First-principles data

At the r²SCAN level, the La_Be defect in wurtzite BeO (defect charge of +1) shows a displacement of La from the lattice site of 0.08 Å.